Calculated properties

DFT (PBE) gives KBiTi$_2$O$_6$ (space group C2/m) a directionally averaged hole effective mass (harmonic mean) of 0.702 m_e.

DFT (LDA) predicts that CrPS$_4$ (space group C2/m) (remark: doubtful) has a directionally averaged hole effective mass (harmonic mean) of 1.031 m_e.

optB88-vdW gives SbPO$_5$ (space group C2/c) (+3.6% shear deformation between [010] and [100]) (remark: doubtful) a directionally averaged hole effective mass (harmonic mean) of 4.061 m_e.

rSCAN predicts that SrTiO$_3$ (space group Imma) (remark: doubtful) has a directionally averaged hole effective mass (harmonic mean) of 1.272 m_e.

DFT (PBEsol) gives wurtzite AlP (space group P6$_3$mc) (at the lattice parameters of GaP) a directionally averaged hole effective mass (harmonic mean) of 0.425 m_e.

DFT (PBEsol) gives Y$_2$O$_2$Te (space group I4/mmm) a directionally averaged hole effective mass (harmonic mean) of 0.406 m_e.

DFT (PBEsol) gives InScO$_3$ (space group P6$_3$/mmc) (at the lattice parameters of InAlO$_3$) (remark: doubtful) a directionally averaged hole effective mass (harmonic mean) of 1.172 m_e.

DFT (PBEsol) predicts that Mg$_2$TlAlCl$_8$ (space group Cmmm) (at 1 gigapascals) (remark: doubtful) has a directionally averaged hole effective mass (harmonic mean) of 0.591 m_e.

revPBE predicts that Ag$_2$YInS$_4$ (space group I$\bar{4}$) (remark: doubtful) has a directionally averaged hole effective mass (harmonic mean) of 2.145 m_e.

DFT (PBEsol) predicts that Sr$_2$ScNbO$_6$ (space group Pmm2) (at the lattice parameters of Ba$_2$ScNbO$_6$) (remark: doubtful) has a directionally averaged hole effective mass (harmonic mean) of 1.504 m_e.

GLLB-SC predicts that kochkarite (PbBi$_4$Te$_7$) has a directionally averaged hole effective mass (harmonic mean) of 0.094 m_e.

DFT (r2SCAN) predicts that ordered CdSe$_{0.25}$Te$_{0.75}$ (space group P3m1) (biaxially strained by -1% in the (0001) plane) has a directionally averaged hole effective mass (harmonic mean) of 0.239 m_e, an elastic strain energy of 1.907 meV atom⁻¹ and a mean biaxial stress (tension positive) of -0.777 GPa.

PW91 gives LaSb$_5$O$_{12}$ (space group R$\bar{3}$m) (biaxially strained by +2.4% in the (0001) plane) (remark: doubtful) a directionally averaged hole effective mass (harmonic mean) of 2.241 m_e.

rev-vdW-DF2 predicts that SnGe$_3$SSe$_3$ (space group Pm) (uniaxial strain ε = -1.5% along [001]) has a directionally averaged hole effective mass (harmonic mean) of 0.320 m_e, an elastic strain energy of 0.960 meV atom⁻¹ and a stress along the uniaxial loading direction (positive for tension) of -0.821 GPa.

DFT (PBE) gives ordered Hf$_{0.5}$Zr$_{0.5}$O$_2$ (space group I4$_1$/a) ([001] axis strained by +1.6%, remaining dimensions unchanged) (remark: doubtful) a directionally averaged hole effective mass (harmonic mean) of 1.323 m_e.

r2SCAN+D4 gives a two-dimensional (2D) nanosheet of Sb$_2$AsPO$_8$ (remark: doubtful) a directionally averaged hole effective mass (harmonic mean) of 0.870 m_e.